Simulation summary

Compound, Space group, Case, Method, Remark, Bader charge on La for defect charge state q = -1 [e]
ordered Mg0.75Cd0.25Te, "P-43m, no. 215", "Mg-site La (La_{Mg}), an ordered alloy", r2SCAN+rVV10, this charge state isn't settled, 1.67